DFT results

crystal	theory	remark	result
single adatom of Ru on Co(0001) with one quarter of its top-layer sites taken by Mg	transition-state theory on r2SCAN+rVV10 with RPBE's prefactor	not checked against measurements; the added element's arrangement is assumed	per-path rate constant for hopping in the lowest-barrier direction at 25 °C 8.9e-10 s⁻¹; per-path rate constant for hopping in the lowest-barrier direction at 100 °C 1.9e-05 s⁻¹; per-path rate constant for hopping in the lowest-barrier direction at 250 °C 1.7 s⁻¹; per-path rate constant for hopping in the lowest-barrier direction at 400 °C 950 s⁻¹
individual Al atom on the (110) surface of W	transition-state theory on RPBE with r2SCAN+rVV10's prefactor	the same calculation in r2SCAN+rVV10 missed its lab check on barriers	per-path rate constant for hopping in the lowest-barrier direction at 25 °C 6900 s⁻¹; per-path rate constant for hopping in the lowest-barrier direction at 100 °C 410000 s⁻¹; per-path rate constant for hopping in the lowest-barrier direction at 250 °C 4.4e+07 s⁻¹; per-path rate constant for hopping in the lowest-barrier direction at 400 °C 5.8e+08 s⁻¹
single adatom of W on Ta(110) with one quarter of its top-layer sites taken by Si	transition-state theory on PBEsol with r2SCAN+rVV10's prefactor	not checked against measurements; the adatom is metastable, as it's lower once it enters or rearranges the surface; the added element's arrangement is assumed	per-path rate constant for hopping in the lowest-barrier direction at 25 °C 2.1e-19 s⁻¹; per-path rate constant for hopping in the lowest-barrier direction at 100 °C 4.1e-13 s⁻¹; per-path rate constant for hopping in the lowest-barrier direction at 250 °C 6e-06 s⁻¹; per-path rate constant for hopping in the lowest-barrier direction at 400 °C 0.057 s⁻¹
individual Na atom on the (100) surface of Cu	transition-state theory on PBEsol with r2SCAN+rVV10's prefactor	the same calculation in r2SCAN+rVV10 missed its lab check on barriers	per-path rate constant for hopping in the lowest-barrier direction at 25 °C 7.4e+10 s⁻¹